First-principles data

an O vacancy near the interface of amorphous Al2O3 on bixbyite In2O3(001), 0.0 Å into the bixbyite In2O3 from interface 1, at a site bonded to 1 Al + 2 In, Fermi level at the VBM of bixbyite In2O3, against O2 molecules by HISS (remark: one site in one model; not converged with the cell's size; not checked against measurements) => E_form(q = +2) -1.20 eV, E_form(q = 0) 4.63 eV
thermal ALD of Al3Ti on Al-terminated Al3Ti(110) from Ti(N(CH3)2)2Cl2, then AlH(CH3)2, doses: 10 Pa for 2 s then 100 Pa for 10 s, with 5 s purges by a mean-field microkinetic model on rev-vdW-DF2 (worse than guessing on published processes) (remark: this model missed its lab check; growth from the precursor alone may be false; the model has no sink for the precursor's carbon, so any that stays limits growth; saturation is unsure, as dense layers rebuild the surface; the cycles deposit an excess of the co-reactant's metal, with solid AlN favoured; the co-reactant alone keeps depositing its own metal) => net Al GPC at 300 °C 490000 atoms/nm², net Ti GPC at 300 °C 0.038 atoms/nm²
HCl on OH-terminated hexagonal La2O3(0001) with 10.0 OH per square nanometre, coverage 0.83 per nm², intact by rev-vdW-DF2//r2SCAN+rVV10 (remark: not checked against measurements; one of several forms of this termination; the surface is metastable, as it has a lower form; at best metastable, as a reacted form is lower in r2SCAN+rVV10) => adsorption energy (negative if bound) -0.16 eV
CH3C(O)O* → CH2C(O)O* + H* on Rh(111) by RPBE//rev-vdW-DF2 (remark: not checked against measurements) => ΔEr (each adsorbed species calculated separately) 0.80 eV